Simulation summary

1. Si-doped Zn2SnO4 (P4122) with 6.25% of the Sn sites substituted (7.7×10²⁰ cm⁻³), neutral dopants arranged periodically, fixed undoped r2SCAN cell, without spin-orbit interaction: r2SCAN (remark: not checked against measurements) Ω_cell × rms electron–dopant matrix element Mkk′ for k and k′ 0.63 Å⁻¹ apart at 1.11 eV from the band edge 38 eV Å³